formula  space group  method  result
C21H15FO2  P21  r2SCAN+rVV10  hole effective mass along a direction 3° from [101] 9.8 m0; hole effective mass along b 10 m0; hole effective mass along a direction 13° from [10−1] 30 m0
CsNaZn2P2  P-3m1  DFT-r2SCAN  hole effective mass in the ab plane 0.31 m0; hole effective mass along [001] 12 m0
PbAlO(AsO4)  C2/c  DFT-r2SCAN  hole effective mass along b 0.76 m0; hole effective mass along a direction 5° from [101] 2.1 m0; hole effective mass along a direction 5° from [10−1] 3.5 m0
AgTeO4  P-1  DFT-r2SCAN  hole effective mass along a direction 12° from [1−11] 1.1 m0; hole effective mass along a direction 15° from [111] 2.6 m0; hole effective mass along a direction 18° from [10−1] 9.4 m0
NaAuSiH6  P1  r2SCAN+rVV10  m* of holes at 5° from the c-axis 0.51 m0; effective mass of holes at 4° to the a-axis 2.8 m0; hole effective mass at 3° from the normal to the ac plane 24 m0
SrTiGe2O7  C2  DFT-r2SCAN  hole effective mass along a direction 11° from [10−1] 1.7 m0; hole effective mass along a direction 11° from [101] 4.8 m0; hole effective mass along b 8.9 m0
Cs3TmBi2Se6  C2/m  r2SCAN+rVV10  effective mass of holes at 3° to the a-axis 0.62 m0; hole effective mass along b 0.67 m0; hole effective mass at 3° from the normal to the ab plane 4.6 m0
Ba2PtSnO6  R-3m  DFT-r2SCAN  hole effective mass in the ab plane 4.0 m0; hole effective mass along [001] 4.0 m0
Sr2NiRhO6  P21/c  r2SCAN+U  hole effective mass at 5° from the normal to the ab plane 1.7 m0; effective mass of holes at 5° to the a-axis 8.4 m0; hole effective mass along b 17 m0
Ba2GeSe2S2  P21/m  r2SCAN+rVV10  hole effective mass along b 0.19 m0; hole effective mass along [100] 6.1 m0; hole effective mass mh* normal to the (001) plane 21 m0
Gd4Au2O9  Pbcn  DFT-r2SCAN  hole effective mass along [001] 3.3 m0; hole effective mass along [100] 5.6 m0; hole effective mass along b 28 m0
HgFeCl14  C2  r2SCAN+rVV10  m* of holes at 8° from the c-axis 1.4 m0; effective mass of holes at 8° to the bc-plane normal 9.9 m0; hole effective mass along b 11 m0
CaFeOSe  Pnma  DFT-r2SCAN  hole effective mass along b 14 m0
Eu2Co3O8  C2/m  r2SCAN+U  hole effective mass at 23° from the normal to the ab plane 34 m0
RbSCN  Pnma  r2SCAN+rVV10  hole effective mass along b 2.1 m0; hole effective mass along [001] 5.5 m0
FeNpBr6  P-31m  r2SCAN+U+rVV10  hole effective mass in the ab plane 6.9 m0; hole effective mass along [001] 3.8 m0
RbZnBr3  Cmc21  r2SCAN+rVV10  hole effective mass along [100] 0.83 m0; hole effective mass along b 9.9 m0; hole effective mass along [001] 9.9 m0
CuC3N3H4Cl  P-1  r2SCAN+rVV10  hole effective mass along a direction 16° from [10−1] 9.4 m0; hole effective mass at 11° from the b axis 11 m0
CsPuBS4  P-1  DFT-r2SCAN  hole effective mass at 2° from the b axis 0.57 m0; effective mass of holes at 9° to the a-axis 1.8 m0
CaMn3O6  P21/c  r2SCAN+U  hole effective mass along [001] 12 m0; hole effective mass along b 22 m0
SrGaS3  P-1  DFT-r2SCAN  effective mass of holes at 2° to the a-axis 0.86 m0; hole effective mass at 9° from the b axis 4.0 m0; hole effective mass at 8° from the normal to the ab plane 8.2 m0
lead selenite  P21/c  DFT-r2SCAN  hole effective mass along b 3.2 m0; effective mass of holes normal to the (100) plane 4.6 m0; hole effective mass along [001] 5.9 m0
Cs2Na2ZrTe4  C222  r2SCAN+rVV10  hole effective mass along b 0.73 m0; hole effective mass along [100] 1.1 m0; hole effective mass along [001] 1.3 m0
RbCoAsO4  R-3  r2SCAN+U  hole effective mass in the ab plane 7.8 m0
RbLiZnPo2  I-4m2  r2SCAN+rVV10  hole effective mass in the ab plane 0.72 m0; hole effective mass along [001] 0.88 m0
CsRuV2O8  C2/m  DFT-r2SCAN  hole effective mass along b 2.3 m0; hole effective mass along [100] 27 m0
indium antimonate  Cmmm  DFT-r2SCAN  hole effective mass along [100] 1.2 m0; hole effective mass along [001] 2.0 m0; hole effective mass along b 2.3 m0
strontium manganite  C2221  r2SCAN+U  hole effective mass along b 1.6 m0; hole effective mass along [100] 1.8 m0; hole effective mass along [001] 3.4 m0
YAgSnS3  Pnma  DFT-r2SCAN  hole effective mass along b 0.89 m0; hole effective mass along [001] 0.90 m0; hole effective mass along [100] 2.5 m0
Na3ThF7  Cm  DFT-r2SCAN  hole effective mass at 10° from the normal to the ab plane 8.7 m0; hole effective mass along b 9.5 m0; effective mass of holes at 10° to the a-axis 36 m0
Rb2KV2F7  I4/mmm  r2SCAN+U  hole effective mass in the ab plane 48 m0
CH3OSCl  P21/c  r2SCAN+rVV10  effective mass of holes at 9° to the a-axis 0.97 m0; hole effective mass along b 3.0 m0; hole effective mass at 9° from the normal to the ab plane 3.5 m0